Calculated properties

* AgAl6Ni3 (P-3m1): PBE formation energy -0.44 eV/atom
* AlGaSe4Zn (I-4): r²SCAN formation energy -0.88 eV/atom
* C2InMgMn6 (Fm-3m): LDA (remark: doubtful: it includes the strain energy of another functional's geometry) formation energy 0.02 eV/atom
* Al3Co (R-3m): PET-OMat-S (machine-learned potential) formation energy -0.17 eV/atom [experiment: Al3Co (phase not stated): formation enthalpy = -36.4 kcal/mol (298 K)]
* Mg3Zn3Te2Se4 (Cm): revPBE (remark: doubtful: it includes the strain energy of another functional's geometry) formation energy -0.83 eV/atom
* Ge2SiSn (R3m): LDA (remark: doubtful: it includes the strain energy of another functional's geometry) formation energy 0.08 eV/atom
* AsIn2P (P3m1): revTPSS (remark: doubtful: it includes the strain energy of another functional's geometry) formation energy -0.15 eV/atom
* CoFeNiPt (P4mm): LDA (remark: doubtful) formation energy 0.00 eV/atom
* CdMg2O8Zn5 (P1): r2SCAN+rVV10 (remark: doubtful: it includes the strain energy of another functional's geometry) formation energy -1.94 eV/atom
* S4SnV (P2/m), atomically thin sheet, 1L: PBE+D3(BJ) formation energy -0.56 eV/atom
* GaInO3 (Pna21): LDA (remark: doubtful: it includes the strain energy of another functional's geometry) formation energy -2.04 eV/atom
* GaAl5As6 (C2/m): PBE formation energy -0.20 eV/atom
* AlGaIn3N8Y3 (Cm): PET-OMAD-S (machine-learned potential) formation energy -0.75 eV/atom
* ZrTa7C8 (P2/m): MACE-MPA-0 (machine-learned potential) formation energy -0.69 eV/atom
* rock-salt SnTe (Fm-3m): LDA (remark: doubtful: it includes the strain energy of another functional's geometry) formation energy -0.24 eV/atom [experiment: formation enthalpy = -61.2 kJ/mol (NaCl structure (B1), 298 K)]
* Al2AsGa2P3 (Pm): WC formation energy -0.46 eV/atom